First-principles data

Compound & Symmetry & Case & observed & Functional & Remark & Result \\
\hline
RuNi2Si6 & Immm & - & - & DFT (PBEsol) & - & density of states within about 0.2 eV of the Fermi level 0.245 states/eV per atom \\
hexagonal AsTe & P6$_3$/mmc & hexagonal wurtzite as starting point & - & r2SCAN+D3(BJ) & doubtful & density of states within about 0.2 eV of the Fermi level 0.532 states/eV per atom \\
trigonal ordered Ge$_{0.5}$Si$_2$Sn$_{0.5}$C$_2$ & P3m1 & under biaxial strain of +2% in the (10$\bar{1}$0) plane & - & GFN1-xTB (tight binding) & - & density of states within about 0.2 eV of the Fermi level 0.215 states/eV per atom; energy relative to the unstrained cell 10.74 meV/atom; mean in-plane stress, positive in tension 5.575 GPa \\
tetragonal TiWRuCu & P4mm & - & - & DFT (PBE) & - & density of states within about 0.2 eV of the Fermi level 0.482 states/eV per atom; mean Fermi velocity 3.631 10⁵ m/s; Drude plasma energy (mean over directions) 3.537 eV; Drude plasma energy (in the basal plane) 3.995 eV; Drude plasma energy (along c) 2.368 eV; resistivity times mean free path, ρλ (mean over directions) 17.00 10⁻¹⁶ Ω m² \\
tetragonal Sr$_2$BiNbO$_6$ & P4/mmm & - & - & r2SCAN meta-GGA & - & density of states within about 0.2 eV of the Fermi level 0.129 states/eV per atom \\
η2-AlCu & C2/m & +3% [001] uniaxial strain & - & DFT (PBE) & - & density of states within about 0.2 eV of the Fermi level 0.215 states/eV per atom; energy relative to the unstrained cell 6.113 meV/atom; uniaxial stress, positive in tension 4.540 GPa \\
Ti2W & Cmmm & on the lattice of Hf2W & - & DFT (PBE) & - & density of states within about 0.2 eV of the Fermi level 1.970 states/eV per atom \\
Ag2In & P63/mmc & at 2.5 GPa & - & AM05 & - & density of states within about 0.2 eV of the Fermi level 0.242 states/eV per atom \\
TlSe & P63/mmc & started as NiAs type & - & MS2 & - & density of states within about 0.2 eV of the Fermi level 0.337 states/eV per atom \\
orthorhombic Sr$_2$MnO$_3$ & Immm & - & - & DFT (PBE) & - & density of states within about 0.2 eV of the Fermi level 0.155 states/eV per atom; spin polarisation near the Fermi level -16.17 %; largest spin moment on one atom 3.254 μB \\
trigonal In$_2$BP$_2$As & P3m1 & - & - & DFT (PBEsol) & - & density of states within about 0.2 eV of the Fermi level 0.084 states/eV per atom; shear modulus (Hill average) 24.36 GPa; Young's modulus (Hill average) 65.69 GPa; elastic constant C11 88.60 GPa; elastic constant C12 61.03 GPa; elastic constant C13 47.25 GPa \\
tetragonal YRu$_2$Si$_2$ & I4/mmm & - & - & DFT (PBE) & - & density of states within about 0.2 eV of the Fermi level 0.511 states/eV per atom \\
tetragonal MnFeCo$_3$Ni$_3$ & P4mm & - & - & DFT (PBE) & - & density of states within about 0.2 eV of the Fermi level 1.060 states/eV per atom; spin polarisation near the Fermi level -23.13 %; largest spin moment on one atom 3.004 μB \\
rhombohedral ordered Nb$_{0.5}$Ta$_{0.5}$C & R$\bar{3}$m & - & - & DFT (PBE) & - & density of states within about 0.2 eV of the Fermi level 0.336 states/eV per atom; mean Fermi velocity 7.498 10⁵ m/s \\
L12 FeNi3 & Pm-3m & +0.5% uniaxial strain along [111] & unstrained FeNi3 (Cu3Au type (L1_2), Pm-3m): ordered moment 2.97 μB (for Fe, 298 K, neutron diffraction and magnetization) & DFT (PBEsol) & - & density of states within about 0.2 eV of the Fermi level 0.710 states/eV per atom; mean Fermi velocity 3.371 10⁵ m/s; spin polarisation near the Fermi level -58.81 %; largest spin moment on one atom 2.866 μB; energy relative to the unstrained cell 0.266 meV/atom; uniaxial stress, positive in tension 1.846 GPa \\
monoclinic Ru$_2$Rh & C2/c & - & - & DFT (PBE) & - & density of states within about 0.2 eV of the Fermi level 0.933 states/eV per atom; Drude plasma energy (mean over directions) 6.117 eV; resistivity times mean free path, ρλ (mean over directions) 6.706 10⁻¹⁶ Ω m² \\